According to r2SCAN, Zr3In (P63/mmc) has a modulus of elasticity in shear of 45 GPa and a tensile modulus of 119 GPa.
According to r2SCAN, Sr₂ZnO₃ (C2/c, #15) has a modulus of elasticity in shear of 46 GPa and a tensile modulus of 118 GPa.